formula & symmetry & case & method & remark & excess energy over the bulk crystal (0 K) [eV/atom] & excess energy per nominal surface area (0 K) [J/m²] \\
\hline
Cu & Fm3̄m & self-supporting film (orientation (111), thickness 3.1 nm), 15 monolayers & RPBE on rescaled r2SCAN geometries & not checked against measurements & 0.053 & 1.10 \\
W & Im-3m & free-standing 0.44 nm diameter [100] nanowire, 3 atoms per repeat & PBEsol on rescaled r2SCAN geometries & not checked against measurements & 3.514 & 3.91 \\
TaP & I4₁md & freestanding [100]-oriented nanowire, 0.98 nm in diameter,, wire stoichiometry Ta₈P₈, 16 atoms in the 1D unit cell & PBEsol on rescaled r2SCAN geometries & not checked against measurements & 1.047 & 2.65 \\
MoP & P-6m2 & free-standing 1.78 nm thick (11-20) film, 11 atomic layers & r2SCAN & not checked against measurements; magnetic here, unlike the bulk, perhaps spuriously & 0.260 & 2.57 \\
Ag & Fm3̄m & self-supporting film (orientation (110), thickness 0.73 nm), 5 monolayers & PBEsol on rescaled r2SCAN geometries & not checked against measurements & 0.340 & 1.17 \\
RuAl & Pm-3m & free-standing 0.98 nm diameter [110] nanowire, 24 atoms per repeat, as Al12Ru12 & RPBE on rescaled r2SCAN geometries & not checked against measurements & 0.813 & 2.35 \\
NiSi & Pnma & free-standing 0.47 nm diameter [001] nanowire, 8 atoms per repeat, as Ni4Si4 & r2SCAN & not checked against measurements; magnetic here, unlike the bulk, perhaps spuriously & 1.368 & 2.15 \\
CoSi₂ & Fm3̄m & self-supporting film (orientation (111), thickness 3.07 nm), 30-atomic-layer slab, Si-terminated on both sides, unrelaxed spacing of 0.77 Å to the subsurface Co layer & RPBE on rescaled r2SCAN geometries & not checked against measurements & 0.069 & 1.33 \\
Nb & Im3̄m & freestanding [111]-oriented nanowire, 1.73 nm in diameter,, 37 atoms per period & r2SCAN & not checked against measurements; magnetic here, unlike the bulk, perhaps spuriously & 0.605 & 2.29 \\
Mo & Im3̄m & self-supporting film (orientation (100), thickness 0.47 nm), 3 monolayers & r2SCAN & not checked against measurements; magnetic here, unlike the bulk, perhaps spuriously & 1.491 & 3.60 \\
Co & P63/mmc & free-standing 1.05 nm diameter [0001] nanowire, 33 atoms per repeat & RPBE on rescaled PBEsol geometries & not checked against measurements & 0.581 & 2.24 \\
Rh & Fm3̄m & freestanding [111]-oriented nanowire, 0.43 nm in diameter,, 7 atoms per period & PBEsol on rescaled r2SCAN geometries & not checked against measurements & 2.429 & 3.09 \\
CoAl & Pm3̄m & freestanding [110]-oriented nanowire, 0.46 nm in diameter,, wire stoichiometry Al₃Co₃, 6 atoms in the 1D unit cell & PBEsol & not checked against measurements; partly reconstructed from the ideal cut & 1.742 & 2.88 \\
WSi2 & I4/mmm & free-standing 0.68 nm thick (110) film, 3 atomic layers & r2SCAN & not checked against measurements & 0.594 & 2.41 \\
Pt & Fm3̄m & self-supporting film (orientation (100), thickness 1.76 nm), 9 monolayers & RPBE on rescaled PBEsol geometries & not checked against measurements & 0.179 & 1.62 \\
Ta & Im-3m & free-standing 1.09 nm diameter [110] nanowire, 24 atoms per repeat & RPBE on rescaled r2SCAN geometries & not checked against measurements & 1.061 & 2.51 \\